According to MACE-MPA-0 (machine-learned potential), TaVCo (P4/nbm) has a softest optical mode frequency at q = 0 (negative if unstable) of 54.37 cm⁻¹.

According to GGA-PBEsol, Au6MnTa (C2/m) has a softest optical mode frequency at q = 0 (negative if unstable) of 55.46 cm⁻¹.

According to GGA-PBEsol, BiIn2LaTe4 (P2/m) has a softest optical mode frequency at q = 0 (negative if unstable) of 20.75 cm⁻¹.

At the PET-OMat-S (machine-learned potential) level, MoMnSc2O6 (R3) shows a softest optical mode frequency at q = 0 (negative if unstable) of 150.4 cm⁻¹.

At the GGA-PBEsol level, Cd5SeTe4 (I-4) shows a softest optical mode frequency at q = 0 (negative if unstable) of 40.10 cm⁻¹.

At the HSE level, MoRh6Ga (P4/mmm) shows a softest optical mode frequency at q = 0 (negative if unstable) of 117.4 cm⁻¹.

According to GGA-PBEsol, Bi2Ru (Fm-3m) has a softest optical mode frequency at q = 0 (negative if unstable) of 111.5 cm⁻¹.

At the GFN1-xTB (tight binding) level, Al4InP4Sb (Imm2) shows a softest optical mode frequency at q = 0 (negative if unstable) of -49.85 cm⁻¹.

At the GGA-PBEsol level, InPtTi6 (Pm-3) shows a softest optical mode frequency at q = 0 (negative if unstable) of 107.2 cm⁻¹.

At the PET-OMAD-S (machine-learned potential) level, MgZn2Bi2 (P-3m1) shows a softest optical mode frequency at q = 0 (negative if unstable) of 37.73 cm⁻¹.

At the GGA-PBEsol level, Se (P3_121) shows a softest optical mode frequency at q = 0 (negative if unstable) of 127.3 cm⁻¹.

At the MACE-MPA-0 (machine-learned potential) level, GaAu3Ba (I4mm) shows a softest optical mode frequency at q = 0 (negative if unstable) of 20.47 cm⁻¹.

At the MACE-MPA-0 (machine-learned potential) level, Ga4BP5 (I-4m2) shows a softest optical mode frequency at q = 0 (negative if unstable) of 73.42 cm⁻¹.

At the GGA-PBEsol level, InGaP2 (P3m1) shows a softest optical mode frequency at q = 0 (negative if unstable) of 44.11 cm⁻¹.

According to PET-OMat-S (machine-learned potential), HgZn3Se4 (P-4m2) has a softest optical mode frequency at q = 0 (negative if unstable) of 29.03 cm⁻¹.

At the r2SCAN+D3(BJ) level, C8H6I4 (P-1) shows a softest optical mode frequency at q = 0 (negative if unstable) of 25.73 cm⁻¹.

At the r²SCAN level, GaLa3 (P4/mmm) shows a softest optical mode frequency at q = 0 (negative if unstable) of 49.75 cm⁻¹.

According to MACE-MPA-0 (machine-learned potential), Ge7S5SeTe (R3m) has a softest optical mode frequency at q = 0 (negative if unstable) of 26.90 cm⁻¹.

According to r²SCAN, AuBGeS4 (I-4) has a softest optical mode frequency at q = 0 (negative if unstable) of 34.91 cm⁻¹.

According to GGA-PBEsol, NaH (P63mc) (on the lattice of AgH) has a softest optical mode frequency at q = 0 (negative if unstable) of -63.14 cm⁻¹.

At the EAM (force field) level, AlCu3Ta (Cmcm) (remark: doubtful: it relaxed to a cell whose proportions differ from the given one's by over 8%) shows a softest optical mode frequency at q = 0 (negative if unstable) of -55.97 cm⁻¹.

According to PET-OMat-S (machine-learned potential), Co4Ni4Si3Ge (Pm) has a softest optical mode frequency at q = 0 (negative if unstable) of 116.5 cm⁻¹.

At the MACE-MPA-0 (machine-learned potential) level, SnSiNi6Ge4 (P6/mmm) shows a softest optical mode frequency at q = 0 (negative if unstable) of -85.43 cm⁻¹.

According to MACE-MPA-0 (machine-learned potential), Co8InSiAl6 (Fmmm) has a softest optical mode frequency at q = 0 (negative if unstable) of 105.5 cm⁻¹.

According to HISS, SnCoMnTi (F-43m) has a softest optical mode frequency at q = 0 (negative if unstable) of 242.4 cm⁻¹.

At the SevenNet-0 (machine-learned potential) level, WP4 (C2/c) shows a softest optical mode frequency at q = 0 (negative if unstable) of 36.38 cm⁻¹.

At the SevenNet-l3i5 (machine-learned potential) level, InGaMgS4 (R3m) shows a softest optical mode frequency at q = 0 (negative if unstable) of 53.03 cm⁻¹.

According to GGA-PBEsol, TiMgInCl6 (P312) has a softest optical mode frequency at q = 0 (negative if unstable) of 44.88 cm⁻¹.

At the MACE-MPA-0 (machine-learned potential) level, TiY2N3 (Cmmm) shows a softest optical mode frequency at q = 0 (negative if unstable) of -236.1 cm⁻¹.

At the SevenNet-l3i5 (machine-learned potential) level, AlCsS2 (C2/c) shows a softest optical mode frequency at q = 0 (negative if unstable) of 24.54 cm⁻¹.

At the MACE-MPA-0 (machine-learned potential) level, Al2CoTi (P4/mmm) shows a softest optical mode frequency at q = 0 (negative if unstable) of 172.4 cm⁻¹.

At the PET-OMAD-S+D3(BJ) (machine-learned potential) level, AlInSc2N4 (Cm) shows a softest optical mode frequency at q = 0 (negative if unstable) of 162.8 cm⁻¹.